First-principles data

formula, case, theory, remark, initial-state C 1s binding-energy shift caused by the defect (mean over 2 atoms 3.4 Å from the defect's centre) [eV]
4H-SiC(11-20) surface covered with nitrided SiO2, "interstitial H (charge +1; 1.9 Å into the 4H-SiC from the interface; nearest its centre are H at 0.0 Å, N at 1.0 Å and Si at 2.0 Å) in a stack", PBEsol on HSE06 geometries, atoms' shifts narrowly missed their lab check; one small model of the interface, 0.57